DFT results

SiC in #216, C PKA, bonded to 4 Si, 184-atom cell at 0 K, kicked about 3° off [110], 33° from pointing at a bonded neighbour, on a line that passes 0.2 Å from the C atom 3.1 Å ahead
functional: r2SCAN molecular dynamics
remark: not checked against measurements; from the kinematics of one head-on collision with a free atom
threshold H ion energy for any lasting displacement damage: 82.9 eV
threshold He ion energy for any lasting displacement damage: 31.6 eV
threshold B ion energy for any lasting displacement damage: 23.8 eV
threshold F ion energy for any lasting displacement damage: 25.0 eV
threshold Ar ion energy for any lasting displacement damage: 33.3 eV
threshold As ion energy for any lasting displacement damage: 49.8 eV

Ge in #227, Ge PKA, bonded to 4 Ge, 144-atom cell at 0 K, kicked along [-1 -0.32 -0.49], 54° from pointing at a bonded neighbour, on a line that passes 0.6 Å from the Ge atom 4.7 Å ahead
functional: r2SCAN molecular dynamics
remark: not checked against measurements; from the kinematics of one head-on collision with a free atom
threshold H ion energy for any lasting displacement damage: 254 eV
threshold He ion energy for any lasting displacement damage: 69.2 eV
threshold B ion energy for any lasting displacement damage: 30.4 eV
threshold F ion energy for any lasting displacement damage: 20.8 eV
threshold Ar ion energy for any lasting displacement damage: 15.0 eV
threshold As ion energy for any lasting displacement damage: 13.7 eV

Si2N2O, recoiling O atom, sinoite structure, axes c < b < a, bonded to 2 Si, 200-atom cell at 0 K, kicked about 3° off the line of one of its bonds, away from that neighbour, 29° from pointing at a bonded neighbour, 99° from the c axis, on a line that passes 0.5 Å from the N atom 2.7 Å ahead
functional: r2SCAN molecular dynamics
remark: this method missed its lab check in oxides; from the kinematics of one head-on collision with a free atom
threshold H ion energy for any lasting displacement damage: 88.3 eV
threshold He ion energy for any lasting displacement damage: 30.8 eV
threshold B ion energy for any lasting displacement damage: 20.5 eV
threshold F ion energy for any lasting displacement damage: 19.8 eV
threshold Ar ion energy for any lasting displacement damage: 24.1 eV
threshold As ion energy for any lasting displacement damage: 34.0 eV